First-principles data

With r2SCAN+rVV10, we obtain for Y₄ZrAl₅ (space group P4/mmm) a ΔEf of -0.44 eV/atom.